Calculated properties

monoclinic Sn₃GeO₅ (P2₁), temperature: 300, carriers: holes, doping: 19 | DFT-r2SCAN | ratio of the best axis's peak power factor with holes at 300 K by AMSET to the worst axis's at that doping: 2.5 | peak figure of merit with holes at 300 K for an assumed lattice: 0.11 | holes' deformation potential: 2.4 eV | electronic permittivity, as AMSET was given it: 5.5 | static permittivity, as AMSET was given it: 26.6